Compound; Space group; Theory; Largest atom-resolved magnetic moment [μB]; Saturation magnetisation μ_0M_s [T]; Magnitude of the spin polarisation P at the Fermi energy [%]; E(lowest non-FM order) − E(FM) [meV per magnetic atom]
hexagonal Fe2 Mn3 Y1; P6/mmm; r²SCAN; 3.70; 0.96; 40; -79